Computed values

amorphous Ga-Zn oxide (Ga:Zn = 5:1), O atom (neighbours Ga at 1.83 Å (which has 4 O), Ga at 1.94 Å (4 O), Ga at 2.09 Å (5 O); 3.92 Å from the defect) at an O vacancy (charge +1; the missing O was bonded to 4 Ga; nearest metals Ga at 1.8 Å, Ga at 2.0 Å, Ga at 2.2 Å, Ga at 2.4 Å and Ga at 3.0 Å)
functional: r²SCAN
remark: not checked against measurements; a learned potential made the glass; this form is never the stable one in HSE06
isotropic ¹⁷O hyperfine constant a_iso: -116 MHz
¹⁷O hyperfine coupling A_xx (smallest-magnitude principal value): -105 MHz
principal ¹⁷O hyperfine coupling constant of intermediate magnitude: -106 MHz
largest-magnitude principal value of the ¹⁷O hyperfine tensor: -135 MHz

Al₆Re in No. 63, 0.2 at% Re above stoichiometry
functional: RPBE + dilute-defect thermodynamics
remark: the same calculation in r2SCAN missed its lab check on diffusion in compounds
effective diffusion activation energy along [100] at 300 °C, Al vacancy mechanism, sum of formation and migration energies: 1.57 eV
apparent activation energy of a-axis diffusion by the Al interstitial mechanism at 300 °C, including defect formation and migration: 2.17 eV

HfS2 in P-3m1, 1T polytype, in tension along [10-10], other stresses relaxed
functional: HSE06 on r2SCAN+rVV10 geometries
remark: past the first instability in r2SCAN+rVV10; on a coarse k-mesh that may miss the band edges
band-gap energy at the r2SCAN+rVV10 stress maximum: 1.41 eV

H transfer to the surface (SiH₂Cl₂* → SiHCl₂* + H*) on the Si-terminated TaSi₂(101̄2) slab with a preadsorbed I layer of 6.5 atoms nm⁻², slab area 1.53 × 10⁻¹⁴ cm² per cell
functional: RPBE//rev-vdW-DF2
remark: the surface itself rearranges; an adsorbed state may be short-lived; it may split as it lands; the barrier may be too high, as the path starts above the reactants' lowest state; the layer rearranges into a higher form than its reference, and a lower one may exist; the search may have missed a lower arrangement of the layer; the reactant is unbound in this method, so this means little
transition-state energy relative to the adsorbed reactant: 3.84 eV

TaN(001)/a-Al₂O₃/TaN(001) MIM structure with 4.8 added oxygen atoms per nm², Al atom (bonded to 4 O at 1.74 to 1.84 Å; 2.0 Å from the defect's centre; 4.0 Å into the amorphous Al2O3 from the electrode's outer plane) at an O vacancy (2.0 Å into the amorphous Al2O3 from the electrode's outer plane) in a stack
functional: r2SCAN ΔSCF
remark: atoms' shifts narrowly missed their lab check; one small model of the interface; the stack has a lower, rebuilt form; includes a wider rearrangement of the stack; the oxide's binding energies are probably too high
Al 2p core-electron binding energy (CEBE) from the Fermi level, with one-line calibration to experiment: 75.47 eV

a-SiO₂ surface at a coverage of 4.1 OH/nm², band of the symmetric Si-Cl stretch of Cl bonded to Si (mixed with the skeletal bend at Si bonded to C, two Cl and O; one mode per cell) at the reacting site before the step O-H* + O-Si(nPr)Cl2* → (O)2Si(nPr)Cl* + HCl (earlier: Si(nPr)Cl3 binds at O-H and loses Cl as HCl), computational cell 1.5 nm² in area
functional: PBEsol
remark: one small patch, and a learned potential made the glass
avg. bond length (stretching bonds): 2.052 Å

Ni(iPr-amd)2 adsorbed on Ni/Si-terminated NiSi(010) (axes b < a < c), iPr-amd: N,N'-diisopropylacetamidinate
functional: detailed balance with unit sticking on rev-vdW-DF2
remark: this method missed its lab check on binding energies; the surface itself rearranges
log10 k_des(200 °C) in s⁻¹: -16.6
log10 k_des(300 °C) in s⁻¹: -9.9
log10 k_des(400 °C) in s⁻¹: -5.2

cubic indium oxide, nearest-neighbor Ga(In)–N(O) pair, charge +2, spin 1/2, on the In site with 6 O at a mean 2.19 Å, about C1 symmetry, nucleus: O with 1 N at 1.36 Å and 2 In at 2.26 to 2.34 Å, 1.36 Å from the atom with the most spin
functional: HSE06
¹⁷O A-tensor eigenvalue of smallest magnitude: 14.7 MHz
¹⁷O principal hyperfine coupling constant (middle by magnitude): 17.9 MHz
largest-magnitude principal value of the ¹⁷O hyperfine tensor: -98.4 MHz
core contribution to the ¹⁷O Fermi contact term: 30.5 MHz

amorphous Al₂O₃ with surface OH, after rearrangement, recoil ejection of Al(OH) from the surface, centre-of-mass kick of 17.14 eV on Al(OH) along the outward normal, anchored by 3 Al-O bonds, Al 1.63 Å under the highest atom, 1.11 nm² cell, 0 K, one trajectory, fragment defined as the kicked atoms plus attached ligands, excluding any that came off
functional: r2SCAN molecular dynamics
remark: a learned potential made the glass
total on-site magnetic moment of the departing fragment's atoms at 6.26 fs: 0.00 μ_B
total on-site magnetic moment of the departing fragment's atoms at 12.77 fs: 0.00 μ_B
total on-site magnetic moment of the departing fragment's atoms at 19.71 fs: 0.00 μ_B
total on-site magnetic moment of the departing fragment's atoms at 28.73 fs: 0.00 μ_B
total on-site magnetic moment of the departing fragment's atoms at 40.56 fs: 0.00 μ_B
total on-site magnetic moment of the departing fragment's atoms at 58.51 fs: 0.00 μ_B

clean Si₀.₂₅Ge₀.₇₅(001)-2×1 slab, band of the antisymmetric P-H stretch of PH2 bonded to Si (one mode per cell) at the reacting site after the step PH3(g) → PH2* + H* (at the two atoms of one dimer (bare Si and bare Si)), computational cell 2.5 nm² in area
functional: r2SCAN+rVV10
remark: not checked against measurements; the product may have lower forms
IR band intensity per simulation cell (electric field along the surface normal): 2.5 km/mol

amorphous In-Ga mixed oxide with a molar In-to-Ga ratio of 1:2, Ga atom (bonded to 4 O; 3.58 Å from the defect) at an O vacancy with one H 4.3 Å away (charge +1; as H on metal; the missing O was bonded to 1 In and 2 Ga; the metals nearest to the vacant site are Ga at 1.9 Å, In at 2.0 Å, Ga at 2.3 Å, In at 2.9 Å and Ga at 3.5 Å)
functional: r²SCAN
remark: such values missed their lab check; a learned potential made the glass
NQCC C_Q for Ga-71: -19.8 MHz
quadrupolar asymmetry: 0.69

the gas-phase ligand exchange Al(C2H5)2(CH3) + Zn(C2H5)2 → Al(C2H5)3 + Zn(C2H5)(CH3)
functional: ωB97M-V//ωB97X-D3(BJ)
remark: not checked against measurements
enthalpy change of the reaction at 298 K: -3.2 kJ/mol
Gibbs free energy of the products relative to the reactants at 100 °C and 1 bar: 0.2 kJ/mol
Gibbs free energy of the products relative to the reactants at 200 °C and 1 bar: 1.2 kJ/mol
Gibbs free energy of the products relative to the reactants at 300 °C and 1 bar: 2.2 kJ/mol
Gibbs free energy of the products relative to the reactants at 400 °C and 1 bar: 3.2 kJ/mol

the reaction H2O2* → 2 OH* on Ir(111) precovered with 2.9 CH2CHCH2 per nm², 1.03 nm² cell
functional: rev-vdW-DF2
remark: not checked against measurements
reaction energy at infinite separation of the adsorbed species: -2.64 eV

rutile tin dioxide in No. 136, point defect Co(Sn), total magnetization (μB): 2 for q = +1, 1 for q = 0
functional: r²SCAN
remark: the spin is unsure; one charge would lose its carrier to a band; such barriers missed their lab check, and real ones can be far lower
classical barrier for electron capture at charge state +1 (configuration-coordinate diagram): 0.69 eV
classical hole trapping barrier from configuration-coordinate potential energy curves, defect charge 0 before capture: 0.16 eV

gaseous Fe(CO)3(py), name: tricarbonyl(pyridine)iron
functional: G0W0@ωB97X-D3(BJ)//ωB97X-D3(BJ)
remark: not checked against measurements
E_B of occupied level 7 (numbered from the HOMO, degenerate levels grouped): 11.6 eV
E_B of occupied level 8 (numbered from the HOMO, degenerate levels grouped): 12.1 eV
E_B of occupied level 9 (numbered from the HOMO, degenerate levels grouped): 12.2 eV
E_B of occupied level 10 (numbered from the HOMO, degenerate levels grouped): 13.4 eV
E_B of occupied level 11 (numbered from the HOMO, degenerate levels grouped): 13.7 eV
E_B of occupied level 12 (numbered from the HOMO, degenerate levels grouped): 14.0 eV

[Ru(CH₂N₅)(OH)(H₂O)₄] in water, octahedral, singlet, ligand bound by 1 ring N; ligand, in any protonation state: 5-aminotetrazolate
functional: ωB97M-V/SMD//B3LYP-D4 with 12 explicit outer waters
total IAO charge on the outer water molecules: -0.14 e

aminated monoclinic HfO2(001), with 3.8 bridging NH2 and 3.8 bridging OH per nm², reaction N-H* + ZnEt2 → N-ZnEt* + C2H6 (first ligand exchange), 1.06 nm² cell
functional: RPBE//r2SCAN+rVV10
remark: not checked against measurements
energy change on reactant adsorption (adsorbed minus separated): 0.59 eV
reaction energy from separated reactants to separated products: -0.39 eV
energy of the separated products relative to the separated reactants for the best site identified: -0.25 eV
energy of reaction with all products still adsorbed, relative to the isolated reactants: -0.04 eV
desorption energy of the gas-phase product: -0.35 eV

silicon carbide (SiC) in No. 186, knocked-on silicon atom, polytype 4H, PKA site: one of the inequivalent sites, coordination: 4 C, cell: 192 atoms, 0 K, recoil angle: ~3° to [0001] and 3° to a bonded neighbor's direction, impact parameter: 0.1 Å to C at 1.9 Å along the recoil axis, recoil energy: 61.6 eV, one trajectory
functional: HSE06 on r2SCAN geometries
remark: not checked against measurements
stored energy of the relaxed damage: 5.77 eV

interstitial H in amorphous In-Ga-Zn oxide (In:Ga:Zn = 4:1:1), mean over sites
functional: HSE06 + transition-state theory with r2SCAN prefactors
remark: a learned potential made the glass; not checked against measurements
base-10 logarithm of the transition-state-theory rate (per second) of the lowest-barrier proton migration step to another O, q = +1, 100 °C: 6.0
base-10 logarithm of the transition-state-theory rate (per second) of the lowest-barrier proton migration step to another O, q = +1, 250 °C: 8.0
base-10 logarithm of the transition-state-theory rate (per second) of the lowest-barrier proton migration step to another O, q = +1, 400 °C: 9.1

β-Si₃N₄(0001) surface with 6.0 OH and 6.0 NH groups per nm², surface N atom (bonded to H and Si, and to O of the adsorbate; donating an H bond to O; 1.3 Å below the adsorbate-free surface's top heavy atom) beside adsorbed atomic O, surface coverage 0.67 nm⁻²
functional: HSE06 ΔSCF on r2SCAN+rVV10 geometries
remark: its lab check passed, but had no case like this; the surface is metastable, as it has a lower form; a bond of the surface opens
BE(N 1s) relative to E_vac of the surface prior to adsorption (single-line experimental calibration): 405.47 eV
binding energy offset of the nitrogen 1s photoemission peak from the substrate's own peak: 2.56 eV

3R-molybdenum disulfide, point defect Ag(Mo)
functional: HSE06
remark: less sure for a partly filled d or f shell
(0/−) level relative to the valence band maximum: 0.39 eV
(0/−) level's depth below the conduction band minimum: 0.91 eV

niobium trialuminide (NbAl₃) in No. 139, platinum diffusing by the vacancy mechanism, Al sublattice, paired with V_Al, rich limits at the elemental references or the onset of spontaneous vacancy formation, other compounds not considered
functional: optB86b-vdW on r2SCAN geometries
remark: the same calculation in r2SCAN missed its lab check; diffusion in real samples may be far faster
activation energy for diffusion including vacancy formation in the niobium-rich limit: 3.89 eV
activation energy for diffusion including vacancy formation in the aluminum-rich limit: 4.45 eV

a single S adatom on Mo(211)
functional: r2SCAN+rVV10
remark: the slab's magnetism may be an artefact
nearest Mo neighbor distance in the transition-state geometry of the most favorable hop: 2.34 Å
vertical distance above the clean surface's outermost atom at the saddle of the minimum-barrier hop: 1.83 Å
Bader charge at the saddle point for the most favorable hop: -0.86 e
absolute value of the Hirshfeld-projected spin moment on the adatom, easiest-hop TS: 0.00 μ_B

a-Mo₃₆Si₅₄C₁₀, rapidly cooled from the liquid state
functional: PBEsol
remark: some light atoms bonded to each other; a learned potential made the glass
density: 6.11 g/cc

B1-MgO/B1-CaO (111) superlattice, 2/2 cation-layer stacking, stress-free R3̄m structure, a_pc ≤ b_pc ≤ c_pc, monodomain, fixed strain, T = 0 K
functional: r2SCAN+rVV10 with PBEsol's Born charges and ε∞
remark: not checked against measurements; r2SCAN+rVV10 misses the rise in permittivity seen in real (Be,Mg)O films
relative permittivity perpendicular to the layers, evaluated between ±1 MV/cm: 12.7
ΔP_⊥ at an out-of-plane field of 1 MV/cm: 1.03 μC/cm²
W_st (1 MV/cm, E ⊥ layers): 0.51 J/cm³

CH3C(CH2)CH3 adsorbed on Al/Cu-terminated θ-CuAl2(101)
functional: r2SCAN+rVV10//rev-vdW-DF2
remark: the same calculation in rev-vdW-DF2 missed its lab check on binding energies
ΔG_ads (harmonic approximation, 200 °C, 10 Pa): 0.58 eV
ΔG_ads (harmonic approximation, 300 °C, 10 Pa): 0.80 eV
ΔG_ads (harmonic approximation, 400 °C, 10 Pa): 1.03 eV

polar orthorhombic (Pca21) Hf0.5Zr0.5O2 with Sr on 3.12% of the cation sites and compensating vacancies on 1.56% of the O sites, clamped to the polar phase's (111) plane at -1% biaxial strain, in its own lowest orientation, one quasi-random Zr16Hf15SrO63 cell
functional: r²SCAN
remark: not checked against measurements
shortest axis of the pseudocubic unit cell: 5.041 Å
pseudocubic lattice parameter b_pc, with a_pc ≤ b_pc ≤ c_pc: 5.086 Å
longest pseudocubic axis: 5.252 Å

diffusion of the pair of substitutional Si and a vacancy on Al sites along the coincidence interface of Al3Sc(111) with Ti-terminated TiN(111), near-coincidence 1:4 cell, rotated through 0°, TiN layer under -3.4% and -3.4% in-plane strain
functional: r²SCAN
remark: this method missed its lab check; an idealized interface
migration barrier along [101̄]: 1.45 eV
migration barrier along [1̄21̄]: 1.45 eV
lowest-direction migration energy relative to bulk: 0.29 eV
migration barrier in the easiest direction minus the bulk's, plus the segregation energy: -0.01 eV

reaction [La(C₄H₄O₆)(H₂O)₇]⁺ ⇌ [La(C₄H₃O₆)(H₂O)₆] + H₂O + H⁺ in aqueous solution, ligand, in any protonation state: L-tartrate
functional: r2SCAN-D4/SMD//B3LYP-D4 with 12 explicit outer waters
remark: the same calculation in ωB97M-V/SMD missed its lab check; the method's mean absolute error on like measurements is 2.6 log units
acidity constant pK_a at 25 °C: 5.0

HZO (HfZrO₄) in No. 7, nearest-neighbor C(O)–Sr(Hf) pair, polar orthorhombic phase, Hf and Zr in alternate (001) planes, charge -1, spin 1/2, on the O site with 2 Hf and 1 Zr at a mean 2.11 Å, about C1 symmetry, nucleus: Zr with 7 O at 2.05 to 2.30 Å, 3.55 Å from the atom with the most spin
functional: PBEsol on HSE06 geometries
e²qQ/h (⁹¹Zr): -28.9 MHz
integrated spin magnetization in the atom's Voronoi volume: 0.010 electrons

monoclinic ZrO2 in P21/c, Se on O's site, on the O site with 3 Zr neighbours at a mean 2.09 Å, net spin 1 μB at charge +3 and 0 μB at charge +2
functional: DD-r2SCAN
remark: it has rearranged away from the named sites; one charge is never the lowest (negative U); the host also self-traps holes; such barriers missed their lab check, and real ones can be far lower
classical hole trapping barrier from configuration-coordinate potential energy curves, defect charge +2 before capture: 0.17 eV
ΔE_b for h⁺ capture (Marcus), initial charge state +2: 0.11 eV

wurtzite ZnO with Li on 16.7% of the cation sites and Al on 16.7% of the cation sites, stress-free, one quasi-random Zn32Li8Al8O48 cell, uniform polarization reversal through the layered hexagonal structure
functional: PBEsol
remark: not checked against measurements
ferroelectric switching energy barrier: 73.2 meV per formula unit
ΔE(reversed − initial), same dopant site occupancy: 2.8 meV per formula unit
half of the polarisation reversal 2P_s along the c-axis: 86.9 μC/cm²